Q: What does PBEsol on HSE06 geometries give for a Ga dangling bond (backed by three N) with Si in place of the Ga (charge +2; 1.3 Å into the GaN from the interface at the Ga face (0001) of GaN; nearest its centre are Si at 0.0 Å, N at 1.7 Å and N at 1.7 Å) in a stack of SiO2/GaN stack with interfaces on the polar GaN faces (remark: atoms' shifts narrowly missed their lab check; one small model of the interface)?
A: The defect-induced ΔE_B(N 1s) (initial state, averaged over 3 atoms 1.7 Å from the defect center) is 1.61 eV, the defect-induced N 1s BE shift in the initial-state approximation (one atom, 2.7 Å from the defect center) is 1.20 eV, the defect-induced Ga 2p BE shift in the initial-state approximation (one atom, 2.8 Å from the defect center) is 1.22 eV, the defect-induced ΔE_B(Ga 2p) (initial state, averaged over 2 atoms 2.9 Å from the defect center) is 1.24 eV, the initial-state Ga 2p BE shift due to the defect for the atom with the 3rd highest of 3 distinct values 3.2 Å from its center is 1.01 eV and the initial-state Ga 2p binding-energy shift caused by the defect, mean over 2 atoms 3.2 Å from the defect's centre, the 2nd highest in value of 3 sorts there is 1.08 eV.